DFT-r2SCAN gives TaWZn4 [No. 216] a reflectance (450 nm) of 48 %, a reflectance (550 nm) of 48 %, a reflectance (633 nm) of 50 % and a reflectance (650 nm) of 51 %.
DFT-r2SCAN gives Rb2Na2CeO4 [No. 12] a quadrupole coupling size (Na) of 4.22 MHz, a highest NQR line (Na) of 2.34 MHz, a field gradient Vzz (Ce) of 21.7 ×10²¹ V/m² and a field gradient's asymmetry (Ce) of 0.01.
r2SCAN+rVV10 gives NaRuCl6 [No. 166] a distance to the next valence band of its spin of 0.18 eV.
DFT-r2SCAN predicts that HfNbMoZn [No. 99] has a mean Bader basin volume (Hf) of 15.3 Å³, a mean Bader basin volume (Nb) of 16.2 Å³, a mean Bader basin volume (Mo) of 19.9 Å³ and a mean Bader basin volume (Zn) of 17.5 Å³.
r2SCAN+rVV10 gives Mg2Al2Se4S [P-3m1] an electron mass (in the ab plane) of 0.26 m_e and an electron mass (along c) of 0.69 m_e.
DFT-r2SCAN gives ScZrPtCu [No. 216] a states at Fermi level with spin-orbit coupling of 0.73 per eV per atom and a cohesive energy with spin-orbit coupling of 5.37 eV/atom.
r2SCAN+rVV10 gives Cs2TlVSe4 [No. 121] an electron density of states mass of 1.6 m_e, an effective density of conduction states at 300 K of 5.1e+19 per cm³, a distance to the next conduction band of 0.43 eV, a hole mass of 1.6 m_e, a hole density of states mass of 7.9 m_e and an effective density of valence states at 300 K of 5.5e+20 per cm³.
DFT-r2SCAN predicts that Mg8Cu2Zn [Immm] has a mean Bader charge (Mg) of 1.37 e, a mean Bader charge (Cu) of -3.84 e and a mean Bader charge (Zn) of -3.31 e.
DFT-r2SCAN predicts that Rb3LiPtO4 [C2/c] has a mean Bader charge (Rb) of 0.84 e, a mean Bader charge (Li) of 0.88 e, a mean Bader charge (Pt) of 1.18 e and a mean Bader charge (O) of -1.14 e.
DFT-r2SCAN predicts that HfTaSn [No. 139] has an elastic constant (C11) of 158 GPa, an elastic constant (C12) of 147 GPa, an elastic constant (C13) of 101 GPa, an elastic constant (C33) of 271 GPa, an elastic constant (C44) of 36.9 GPa and an elastic constant (C66) of 142 GPa.
DFT-r2SCAN gives Zr2Ru3Bi2 [No. 160] a hole mass (in the ab plane) of 0.48 m_e and a hole mass (along c) of 0.24 m_e.
r2SCAN + spin-orbit coupling predicts that Ga4AlSb5 [No. 160] has a valence spin splitting of 0.00 meV, a conduction spin splitting of 2 meV and a conduction spin splitting coefficient α of 0.51 eV Å.
r2SCAN + spin-orbit coupling predicts that Tl2(SH)Br [No. 11] has a r2SCAN gap with the coupling of 1.85 eV.
DFT-r2SCAN predicts that Ag2MgScF7 [Imm2] has a density of 4.59 g/cm³.
DFT-r2SCAN gives RhAu6Zn12 [No. 166] a colour CIELAB (L*) of 87, a colour CIELAB (a*) of -2, a colour CIELAB (b*) of 2 and a colour CIELAB (C*) of 3.
DFT-r2SCAN predicts that Ti2CoIr2CuGa2 [P-4m2] has a magnetic moment of 0.00 μB/atom.